Computed values

one-shot HSE06 on r2SCAN+rVV10 orbitals and geometries run on a free-standing (101) film of 6 cation layers cut from tetragonal (P42/nmc) Hf0.5Zr0.5O2, indexed on a 3.6 × 3.6 × 5.2 Å cell, Hf and Zr in alternate planes, bare, doped with 2 Lu for Hf and 1 O vacancy per 45 Å² cell, dopants in the second cation layer (remark: not checked against measurements) finished: ΔE_sol for host + bixbyite Lu₂O₃ → Lu-doped host + monoclinic HfO₂ = -0.653 eV per Lu